Calculated properties

Sc$_{2}$AlN$_{3}$, (10$\bar{1}$0)-oriented film, ≈8-Å-thick layer, film plane {211} in the underlying cubic frame, outermost Sc exchanged for Lu | HSE06 | ionization potential: 3.92 eV
monoclinic Hf$_{4}$S$_{5}$Se$_{3}$ in #8, 2D sheet, layer count 2 | rev-vdW-DF2 | ionization potential: 6.03 eV